Calculated properties

Calculations on Tl2SbBi (P4/mmm) (external pressure of 6 GPa) with LDA (remark: doubtful) yield a density of states at the Fermi level of 0.447 states/eV per atom and a mean Fermi velocity of 7.110 10⁵ m/s.
Calculations on ScYN2 (C2/m) with mBJ yield a theoretical smallest direct gap of 1.295 eV.
Calculations on B2 ScRu (Pm-3m) (+1.5% biaxial strain in the (001) plane) with PBE yield a lowest optical phonon at the zone centre (negative if imaginary) of 201.1 cm⁻¹.
Calculations on an isolated sheet of molybdenum(IV) telluride with PBE yield an ionization potential of 4.84 eV.